{"compound": "KTiSe2", "space_group": "R3m", "method": "DFT (LDA)", "total magnetic moment per atom [μ_B/atom]": 0.00}
{"compound": "Ti4CoAl7", "space_group": "No. 44", "system": "-4.5% (001) biaxial strain, out-of-plane dimension fixed", "method": "AM05", "electronic density of states near the Fermi level (within about 0.4 eV) [states/eV per atom]": 0.532, "strain energy [meV atom⁻¹]": 62.71, "avg. in-plane stress (+ = tension) [GPa]": -16.75}